Computed values

Calculations on a (0001) slab of trigonal Mg₆Ir₂Rh (P3̄m1, trigonal) (8.4 Å thin film) with DFT (PBEsol) yield a work function Φ of 3.26 eV. Calculations on a (101̄1) slab of hexagonal MgPd₃Au₃ (P6₃/m, hexagonal) (7.6 Å thin film) with vdW-DF3-opt2 yield a work function Φ of 4.84 eV. Calculations on the (11-20) surface of TiCrC (R3m) (7.4 Å film) with DFT (r2SCAN) yield a work function Φ of 3.30 eV. Calculations on the (10-10) surface of LiSnS2 (R-3m) (6.5 Å film) with DFT-LDA yield a work function Φ of 4.82 eV. With HSE12s, we obtain for a (001) slab of orthorhombic Ti₂ZnO (Cmcm, orthorhombic) (10.3 Å thin film) a work function Φ of 3.65 eV. Calculations on a (110) slab of cubic HfCoNiGa (F4̄3m, cubic) (4.2 Å thin film) with DFT (r2SCAN) yield a work function Φ of 3.97 eV. Calculations on the (10-10) surface of Ca2Mg3Zn (P63/mmc) (15.9 Å film) with hybrid DFT (HSE06) yield a work function Φ of 3.14 eV. With DFT (PBEsol), we obtain for a (101̄0) slab of hexagonal Mg₂RhSi (P6₃/mmc, hexagonal) (7.2 Å thin film) a work function Φ of 3.80 eV. With r2SCAN+SOC, we obtain for a (110) slab of orthorhombic TaIrSi (Pnma, orthorhombic) (9.7 Å thin film) a work function Φ of 4.53 eV. Calculations on a (001) slab of monoclinic AuAsTe (C2/m, monoclinic) (19.7 Å thin film) with hybrid DFT (HSE06) yield a work function Φ of 4.56 eV. Calculations on a (111) slab of cubic Y₆Al₂N (Fm3̄m, cubic) (5.5 Å thin film) with hybrid DFT (HSE06) yield a work function Φ of 3.75 eV. With hybrid DFT (HSE06), we obtain for a (110) slab of tetragonal NbAu₄Ag (P4/mmm, tetragonal) (6.1 Å thin film) a work function Φ of 4.46 eV. With DFT (r2SCAN), we obtain for a (100) slab of tetragonal LaCu₂InGe (P4/nmm, tetragonal) (4.3 Å thin film) a work function Φ of 3.96 eV. With HISS+SOC, we obtain for a (100) slab of IrZn₈ (≈8-Å-thick layer, film plane {110} in the underlying cubic frame, outermost Zn exchanged for Hg) a work function Φ of 4.40 eV. Calculations on a (010) slab of orthorhombic Ti₃B₄ (Immm, orthorhombic) (4.8 Å thin film) with DFT (r2SCAN) yield a work function Φ of 4.43 eV. Calculations on a (112̄0) slab of trigonal BaLaNi₂As₂ (P3̄m1, trigonal) (6.2 Å thin film) with DFT (PBEsol) yield a work function Φ of 3.39 eV. Calculations on a (110) slab of tetragonal VPd₂Ag (P4/mmm, tetragonal) (5.9 Å thin film) with hybrid DFT (HSE06) yield a work function Φ of 4.45 eV. With EV93, we obtain for a (010) slab of orthorhombic Cr₅Fe₃ (Cmmm, orthorhombic) (3.9 Å thin film) (remark: doubtful: the cells may be in different spin or electronic states, so their differences needn't come from the stated change) a work function Φ of 4.17 eV. With SCAN+rVV10, we obtain for a (001) film of SrGe (about 10 Å thick) a work function Φ of 3.10 eV. Calculations on a (001) slab of monoclinic Au₂Pd₃Sn₂ (C2/m, monoclinic) (13.0 Å thin film) with DFT (r2SCAN) yield a work function Φ of 4.60 eV. With HISS, we obtain for a (001) slab of monoclinic ScAu₈Ga₂ (C2/m, monoclinic) (6.5 Å thin film) a work function Φ of 4.46 eV. With HISS, we obtain for a (010) slab of orthorhombic ScZr₄In (Cmmm, orthorhombic) (7.1 Å thin film) a work function Φ of 3.80 eV. Calculations on a (110) slab of tetragonal MoNiAu₂ (P4mm, tetragonal) (3.9 Å thin film) with HSE12 yield a work function Φ of 4.76 eV. Calculations on a (101̄0) slab of trigonal Zr₃C₂N (P3̄m1, trigonal) (5.7 Å thin film) with r2SCAN+SOC yield a work function Φ of 4.06 eV.